1. c-BN(110) contacted by LaRh2: r2SCAN interface energy per unit area 3.37 J/m2
2. Ta2Si on diamond(111): r2SCAN interface energy per unit area 2.87 J/m2